Calculated properties

Calculations on YbHf₇O₆N₆ [Pa3̄, #205] with r2SCAN yield a net moment of 0.00 μB per atom. With r2SCAN, we obtain for W₃Al [Fm3̄m, #225] a net moment of 0.00 μB per atom. Calculations on Cs₂CaCl₄ [Pnma, #62] with r2SCAN yield a net moment of 0.00 μB per atom. Calculations on Mn₁₁Fe₂Co₂₅ [P1̄, #2] with r2SCAN yield a net moment of 2.34 μB per atom. Calculations on Ag₂ZnSiO₄ [Pc, #7] with HSE06 yield a net moment of 0.00 μB per atom. Calculations on ordered Sr₀.₅Ca₀.₅O₂ [I4₁/amd, #141] with r2SCAN+rVV10 yield a net moment of 0.00 μB per atom. With r2SCAN, we obtain for Ti₂OsPd₂ [I4/mmm, #139] a net moment of 0.00 μB per atom. With r2SCAN+rVV10, we obtain for LiF [Fm-3m] a net moment of 0.00 μB per atom. With r2SCAN, we obtain for ordered W₀.₅Mo₀.₅CoB [Pmn2₁, #31] a net moment of 0.00 μB per atom. Calculations on Y₃C₄I₂ [P2/c, #13] with rev-vdW-DF2 yield a net moment of 0.00 μB per atom. With r2SCAN, we obtain for Fe₇Pd₃ [C2/m, #12] a net moment of 2.12 μB per atom. Calculations on Ni₅Si₄ [P2₁/m, #11] with r2SCAN yield a net moment of 0.00 μB per atom. With r2SCAN, we obtain for Be2GaPN4 [I-42m] a net moment of 0.00 μB per atom. Calculations on Cr₄ZrN₅ [I4/m, #87] with PBEsol yield a net moment of 0.00 μB per atom. With r2SCAN, we obtain for Ni₂Rh₃Hg₂Zn₃Al [I4mm, #107] a net moment of 0.00 μB per atom. Calculations on Zn₁₆Al₁₅Si₂As₁₅S₁₆ [R3m, #160] with r2SCANh yield a net moment of 0.00 μB per atom. With r2SCAN+rVV10, we obtain for CsLa₃SnTe₃ [P2/m, #10] a net moment of 0.00 μB per atom. With r2SCAN+rVV10, we obtain for Cs₁₀Ag₅MnTa₄Te₂₀ [Fddd, #70] (remark: the magnetic order is undecided) a net moment of 0.05 μB per atom. With r2SCAN, we obtain for FePdP [P-62m] a net moment of 0.00 μB per atom. Calculations on Rb₂Pb₂O₃ [I2₁3, #199] with r2SCAN yield a net moment of 0.00 μB per atom. With r2SCAN, we obtain for RbTiVS4 [Cm] a net moment of 0.00 μB per atom. With HSEsol, we obtain for La₃Cu₃Bi₄ [I4̄3d, #220] a net moment of 0.00 μB per atom. Calculations on CuVS₃ [Pnma, #62] with r2SCAN yield a net moment of 0.00 μB per atom. Calculations on Ba₂BiZnO₆ [Fm3̄m, #225] with r2SCAN yield a net moment of 0.10 μB per atom. With r2SCAN, we obtain for AgAsO3 [P6322] a net moment of 0.00 μB per atom. With r2SCAN, we obtain for Pm2Ti2O7 [P21] (remark: 4f moments left out) a net moment of 0.00 μB per atom. With HSEsol, we obtain for Cs₁₄TlAg₇In₆Cl₄₂ [R3̄, #148] a net moment of 0.00 μB per atom. Calculations on SrTa2O6 [Fm-3m] with HSE06 yield a net moment of 0.00 μB per atom. Calculations on TiSn₄Ge₃O₁₂ [R3̄, #148] with r2SCAN yield a net moment of 0.00 μB per atom. With r2SCAN, we obtain for Ba₄CuScHf₂O₉Se [P4/nmm, #129] a net moment of 0.00 μB per atom. Calculations on Ta4SiS8 [P63/mmc] with r2SCAN yield a net moment of 0.00 μB per atom. With HSE06+D3, we obtain for ordered InPSe₁.₅S₂.₅ [Cm, #8] a net moment of 0.00 μB per atom.